Simulation summary

| crystal | system | theory | remark | result |
|---|---|---|---|---|
| tetragonal diplatinum silicide | lithium incorporated on the platinum sublattice (Li<sub>Pt</sub>), 1 out of 32 | vdW-DF3-opt1 | doubtful: it includes the strain energy of another functional's geometry | substitution energy 0.61 eV |
| c-boron nitride | cobalt incorporated on the boron sublattice (Co<sub>B</sub>), with 3.7% cobalt | r²SCAN | - | lattice constant a 3.642 Å; mean distance from the doped site to its 4 nearest neighbours 1.779 Å; change in volume per atom 2.717 % |